r²SCAN+rVV10 predicts that the (100) surface of body-centred tetragonal (P42/mnm) GaN (Δμ_H2O = -1.5 eV relative to a free H2O molecule at 0 K, lowest-energy termination found) (remark: not checked against measurements) has a water uptake per unit area of 5.7 H2O per nm².